First-principles data

r2SCAN+rVV10 gives an unsupported 6-cation-layer slab model of the (11$\bar{2}$0) surface of α-Al$_{2}$O$_{3}$ (corundum, R$\bar{3}$c) (Miller indices refer to a 4.8 × 4.8 × 13.0 Å cell, 1 O per 36 Å² cell on each surface replaced by 2 Cl each) (remark: not checked against measurements) an average bond length d$_{avg}$ of surface Cl coordinated to 2 metal atoms of 2.34 Å, an average net atomic charge (Bader) of surface chlorine with 2 cation neighbors of -0.82 e, an average bond length d$_{avg}$ of surface O coordinated to 3 metal atoms of 1.82 Å, an average net atomic charge (Bader) of surface oxygen with 3 cation neighbors of -1.66 e, an average bond length d$_{avg}$ of surface O coordinated to 4 metal atoms of 1.97 Å and an average net atomic charge (Bader) of surface oxygen with 4 cation neighbors of -1.68 e.